Simulation summary

1. Co₃Cu₇ (#8), same cell size and shape as Rh₃Cu₇: DFT (PBEsol) net spin moment 0.50 μB per atom
2. Sc₅Sb (#65), at a pressure of 2 GPa: DFT (r2SCAN) longest Sb bond length in the first coordination shell 3.270 Å, volume change -2.912 %
3. CuAl₂S₃I (#8), under uniaxial strain of +3% in the [100] direction: DFT (r2SCAN) strain energy 5.005 meV atom⁻¹, stress along the uniaxial loading direction (positive for tension) 2.374 GPa
4. NpMn₂Ge₂ (#139): DFT (r2SCAN) (remark: not the ground state; doubtful) E_f -0.43 eV/atom
5. ScB₃N₄ (#215), ordered, space group P4̄2m: B3PW91 median optical excitation energy 10.37 eV
6. NiAg3Cu4 (P2/m): DFT (PBEsol) average nearest-neighbor distance at the 12-coordinate Ni site 2.676 Å
7. rock salt RbF, uniaxial strain ∥ [001]: +2%, transverse dimensions constant: HSE06@PBE calculated band-gap energy 7.70 eV [lab value: unstrained RbF (rock salt, Fm-3m): band gap = 10.3 eV (mostly low-temperature values)]
8. YMgAl₄ (#216): DFT (r2SCAN) (remark: without LO-TO splitting) maximum zone-center phonon frequency (no LO-TO splitting) 407 cm⁻¹
9. Cu2HgTiSeTe3 (Cm): DFT (r2SCAN) E_f -0.38 eV/atom
10. ordered In₀.₆Ga₀.₄As₀.₄Sb₀.₆ (#160): DFT (r2SCAN) ρ 5.486 g cm⁻³, mean nearest-neighbour (NN) spacing 2.664 Å, a-axis length 4.396 Å, c 54.19 Å, average nearest-neighbor distance at the 4-coordinate Ga site 2.635 Å
11. CaHgGe (P63/mmc): PET-MAD-S 1.6 (machine-learned potential) volume per atom 24.4 A^3/atom
12. ZnAs2Te (R3m): PBEsol+D3 volume per atom 23.8 A^3/atom
13. CrP₂Se₆ (#146): TM (remark: doubtful: it includes the strain energy of another functional's geometry) E_f -0.20 eV/atom
14. KCaPO₄ (#14): hybrid DFT (HSE06) electron effective mass m* 0.57 m₀
15. ordered Sn₂ZnS₁.₅Se₁.₅ (#12), same cell size and shape as Pb₄Zn₂S₃Se₃: SOGGA calculated band-gap energy 0.00 eV
16. Sc₂Si₄O₁₁ (#2), at a pressure of 3 GPa: r2SCAN+D3(BJ) electron effective mass m* 1.52 m₀